Computed values

## Mg substituting for Ru at the Σ5 (310)[001] symmetric tilt grain boundary in RuAl with the CsCl structure, areal solute density 1/0.84 nm⁻²
r2SCAN meta-GGA results
remark: not checked against measurements
energy change on moving the solute from a substitutional site in bulk RuAl to the most stable segregation site: -1.07 eV